DFT results

Q: What does HISS give for the hydrogen-tungsten pair (H_i–W_Hf) in HfZrO4 [Pc] (net spin 0 μB at charge +3 and 1 μB at charge +2) (remark: the pair isn't bound at some charges; this method missed its lab check)?
A: The triple donor level (3+/2+) above Ev is 3.26 eV and the triple donor level (3+/2+) below Ec is 3.24 eV.